Calculated properties

At the transition-state theory on rev-vdW-DF2//r2SCAN+rVV10 level, trichloro(cyclopentadienyl)hafnium adsorbed on a full inhibitor layer of acetic acid (bound by AcOH + OH* → C2H3O2* + H2O; 3.4 per nm²) on amorphous SiO<sub>2</sub> surface bearing 4.1 OH groups per nm² (lateral cell area 1.45 nm², under 10 Pa of gas) (remark: not checked against measurements; one patch of a glass that a learned potential made; the slab has a lower form; with estimated vibrations) shows a log10(θ) at adsorption-desorption equilibrium for the intact molecule, 250 °C, reactions ignored of -8.4.